{"compound": "SiO2 on the polar faces of 4H-SiC (model 2)", "system": "C atom (bonded to 3 Si at 1.84 to 1.85 Å; 0.0 Å from the defect's centre; 1.0 Å into the 4H-SiC from the interface at the C face (000-1) of 4H-SiC) at a C dangling bond (backed by three Si) (charge 0; spin moment 1 μB; 1.0 Å into the 4H-SiC from the interface at the C face (000-1) of 4H-SiC) in a stack", "method": "HSE06", "remark": "one small model of the interface", "intrinsic-atomic-orbital (IAO) charge of C (ground state) [e]": -0.84}